an O vacancy near the interface of amorphous Al2O3 on amorphous SiO2, 6.1 Å into the amorphous SiO2 from interface 1, total charge 0, reaction: among the atoms of Si-Si + a free H atom, a step that forms Si-H by DFT (r2SCAN) (remark: one path at one site in one model; a more direct path may be much lower; may include a change elsewhere in the stack; the start is hardly a minimum; only H's modes are counted; not checked against measurements) => zero-point correction to the forward barrier (with hydrogen) 0.009 eV, zero-point correction to the forward barrier (with deuterium) 0.006 eV, zero-point correction to the reverse barrier (with hydrogen) -0.206 eV, zero-point correction to the reverse barrier (with deuterium) -0.146 eV, zero-point correction to the reaction energy (with hydrogen) 0.215 eV, zero-point correction to the reaction energy (with deuterium) 0.152 eV